{"formula": "Ag5Al", "sg": "No. 65", "case": "(010) face, 12.1 Å slab", "xc": "HISS", "remark": "doubtful: it includes the strain energy of another functional's geometry", "γ_surf [J m-2]": 0.9}
{"formula": "Pd7In", "sg": "I4/mmm", "case": "(100) surface, 9.8 Å film", "xc": "DFT (PBEsol)", "γ_surf [J m-2]": 1.8}
{"formula": "Cs3Bi2Cl9", "sg": "No. 150", "case": "(10-11) face, 10.8 Å slab", "xc": "hybrid DFT (HSE06)", "remark": "doubtful: it includes the strain energy of another functional's geometry", "γ_surf [J m-2]": 0.1}
{"formula": "Mo3Al8", "sg": "No. 12", "case": "(100) face, 13.5 Å slab", "xc": "PET-MAD-S 1.6 (machine-learned potential)", "γ_surf [J m-2]": 2.4}
{"formula": "SrAu2SnSe4", "sg": "No. 23", "case": "(010) face, 7.9 Å slab", "xc": "DFT (r2SCAN)", "γ_surf [J m-2]": 0.3}
{"formula": "GaTaO4", "sg": "No. 33", "case": "(010) face, 13.9 Å slab", "xc": "AM05", "remark": "doubtful: it includes the strain energy of another functional's geometry", "γ_surf [J m-2]": 1.6}
{"formula": "Nb5W4Al", "sg": "P4/mmm", "case": "(101) surface, 12.7 Å film", "xc": "hybrid DFT (HSE06)", "remark": "doubtful: it includes the strain energy of another functional's geometry", "γ_surf [J m-2]": 3.3}
{"formula": "MgNb2Ir2", "sg": "No. 127", "case": "(100) face, 11.5 Å slab", "xc": "HSEsol", "remark": "doubtful: it includes the strain energy of another functional's geometry", "γ_surf [J m-2]": 2.9}
{"formula": "BaCu2P2", "sg": "No. 139", "case": "(100) face, 7.9 Å slab", "xc": "DFT (r2SCAN)", "γ_surf [J m-2]": 0.8}
{"formula": "Mn2IrSi", "sg": "F-43m", "case": "(110) surface, 6.1 Å film", "xc": "SevenNet-l3i5 (machine-learned potential)", "γ_surf [J m-2]": 1.8}
{"formula": "μ-Ta7Ni6", "case": "(10-11) face, 12.5 Å slab", "xc": "DFT (r2SCAN)", "γ_surf [J m-2]": 3.0}
{"formula": "TiPd4Ni3Ge4", "sg": "No. 111", "case": "(001) face, 19.2 Å slab", "xc": "hybrid DFT (HSE06)", "remark": "doubtful: it includes the strain energy of another functional's geometry", "γ_surf [J m-2]": 0.8}
{"formula": "LiReO3", "sg": "R3c", "case": "(11-20) surface, 10.1 Å film", "xc": "hybrid DFT (HSE06)", "remark": "doubtful: it includes the strain energy of another functional's geometry", "γ_surf [J m-2]": 1.0}
{"formula": "MnFe2Co3", "sg": "No. 65", "case": "(010) face, 4.0 Å slab", "xc": "SOGGA", "remark": "doubtful: it includes the strain energy of another functional's geometry", "γ_surf [J m-2]": 2.7}
{"formula": "Li3Ba2TaN4", "sg": "No. 15", "case": "(001) face, 14.4 Å slab", "xc": "DFT (PBEsol)", "γ_surf [J m-2]": 0.9}
{"formula": "YScNi2Zn", "sg": "No. 44", "case": "(010) face, 10.4 Å slab", "xc": "DFT (PBEsol)", "γ_surf [J m-2]": 1.7}
{"formula": "V2Pt3Zn", "sg": "No. 123", "case": "(110) face, 3.8 Å slab", "xc": "BLYP", "remark": "doubtful: it includes the strain energy of another functional's geometry", "γ_surf [J m-2]": 1.6}
{"formula": "SrPdTe", "sg": "No. 109", "case": "(110) face, 4.7 Å slab", "xc": "optB88-vdW", "remark": "doubtful: it includes the strain energy of another functional's geometry", "γ_surf [J m-2]": 0.6}
{"formula": "V5Mo", "sg": "C2/m", "case": "(100) surface, 11.0 Å film", "xc": "HISS", "remark": "doubtful: it includes the strain energy of another functional's geometry", "γ_surf [J m-2]": 2.9}
{"formula": "Pt2PdGe4", "sg": "R-3m", "case": "(11-20) surface, 9.9 Å film", "xc": "hybrid DFT (HSE06)", "remark": "doubtful: it includes the strain energy of another functional's geometry", "γ_surf [J m-2]": 1.0}
{"formula": "In5Se", "sg": "Cm", "case": "(010) surface, 5.8 Å film", "xc": "DFT-LDA", "remark": "doubtful: it includes the strain energy of another functional's geometry", "γ_surf [J m-2]": 0.5}
{"formula": "Ba2CaUO6", "sg": "P21/c", "case": "(010) surface, 12.2 Å film", "xc": "SevenNet-l3i5 (machine-learned potential)", "γ_surf [J m-2]": 1.0}
{"formula": "Sc2NO", "sg": "No. 15", "case": "(001) face, 11.1 Å slab", "xc": "DFT (r2SCAN)", "γ_surf [J m-2]": 1.4}
{"formula": "V2Ti2O7", "sg": "No. 2", "case": "(010) face, 10.0 Å slab", "xc": "DFT (PBEsol)", "γ_surf [J m-2]": 0.9}